First-principles data

formula & space group & system & functional & remark & result \\
\hline
HfW2TiO8 & Cmmm & - & WC & - & density of states within about 0.4 eV of the Fermi level 0.399 states/eV per atom \\
Li$_2$TaNbO$_6$ (lithium tantalum niobium oxide) & Amm2 & under biaxial strain of +0.75% in the (100) plane & PET-OMat-S (machine-learned potential) & - & energy relative to the unstrained cell 0.548 meV/atom; mean in-plane stress, positive in tension 0.799 GPa \\
AgSbTi2O6 & R3 & - & DFT (PBE) & - & lattice constant a 5.209 Å; lattice constant c 17.48 Å; density 5.109 g/cm³; mean distance to the nearest neighbour 1.986 Å; shortest distance from O to its first shell of neighbours 1.867 Å; longest distance from O to its first shell of neighbours 2.126 Å \\
PbGe$_3$ (lead germanide) & Cmcm & using the SnGe$_3$ cell parameters & PET-OMat-S (machine-learned potential) & without LO-TO splitting & highest zone-center phonon frequency 260 cm⁻¹ \\